TaGe2 (Pnma, No. 62) | r²SCAN (remark: doubtful: two programs disagree under PBEsol) | extinction coefficient k at 589 nm: 1.511